First-principles data

At the r2SCAN + SOC level, C8H5ClO3 [P21/c, No. 14] shows a valence-band spin-splitting energy of 0.00 meV, a valence-band spin-splitting strength αv of 0.00 eV Å, a spin splitting of the conduction band of 0.00 meV and a spin-splitting strength α in the conduction band of 0.00 eV Å.

According to r2SCAN + SOC, dimercury(I) monofluorophosphate [Ibam, No. 72] has a valence-band spin-splitting energy of 0.00 meV, a valence-band spin-splitting strength αv of 0.00 eV Å, a spin splitting of the conduction band of 0.00 meV and a spin-splitting strength α in the conduction band of 0.00 eV Å.

According to r2SCAN + SOC, C11H18N6 [P-1, No. 2] has a valence-band spin-splitting energy of 0.00 meV, a valence-band spin-splitting strength αv of 0.00 eV Å, a spin splitting of the conduction band of 0.00 meV and a spin-splitting strength α in the conduction band of 0.00 eV Å.

According to r2SCAN + SOC, Rb2PbHfTe4 [P2/m, No. 10] has a valence-band spin-splitting energy of 0.00 meV, a valence-band spin-splitting strength αv of 0.00 eV Å, a spin splitting of the conduction band of 0.00 meV and a spin-splitting strength α in the conduction band of 0.00 eV Å.

At the r2SCAN + SOC level, K2BeSnCl6 [R3, No. 146] shows a valence-band spin-splitting energy of 4 meV, a spin splitting of the conduction band of 11 meV and a spin-splitting strength α in the conduction band of 0.14 eV Å.

According to r2SCAN + SOC, Ba2LaGaTe5 [Cmc21, No. 36] has a valence-band spin-splitting energy of 2 meV, a valence-band spin-splitting strength αv of 0.13 eV Å, a spin splitting of the conduction band of 7 meV and a spin-splitting strength α in the conduction band of 0.48 eV Å.

According to r2SCAN + SOC, Rb2Cd2O3 [P21/c, No. 14] has a valence-band spin-splitting energy of 0.00 meV, a valence-band spin-splitting strength αv of 0.00 eV Å, a spin splitting of the conduction band of 0.00 meV and a spin-splitting strength α in the conduction band of 0.00 eV Å.

At the r2SCAN + SOC level, CsTlGeS3 [P-1, No. 2] shows a valence-band spin-splitting energy of 0.00 meV, a valence-band spin-splitting strength αv of 0.00 eV Å, a spin splitting of the conduction band of 0.00 meV and a spin-splitting strength α in the conduction band of 0.00 eV Å.

According to r2SCAN + SOC, C34H22N6O14Zn4 [P-1, No. 2] has a valence-band spin-splitting energy of 0.00 meV, a valence-band spin-splitting strength αv of 0.00 eV Å, a spin splitting of the conduction band of 0.00 meV and a spin-splitting strength α in the conduction band of 0.00 eV Å.

According to r2SCAN + SOC, Cs2HgI2F2 [I4/mmm, No. 139] has a valence-band spin-splitting energy of 0.00 meV, a valence-band spin-splitting strength αv of 0.00 eV Å, a spin splitting of the conduction band of 0.00 meV and a spin-splitting strength α in the conduction band of 0.00 eV Å.

At the r2SCAN + SOC level, Rb3BeCl5 [I4/mcm, No. 140] shows a valence-band spin-splitting energy of 0.00 meV, a valence-band spin-splitting strength αv of 0.00 eV Å, a spin splitting of the conduction band of 0.00 meV and a spin-splitting strength α in the conduction band of 0.00 eV Å.

According to r2SCAN + SOC, NaMgSb [P4/nmm, No. 129] has a valence-band spin-splitting energy of 0.00 meV, a valence-band spin-splitting strength αv of 0.00 eV Å, a spin splitting of the conduction band of 0.00 meV and a spin-splitting strength α in the conduction band of 0.00 eV Å.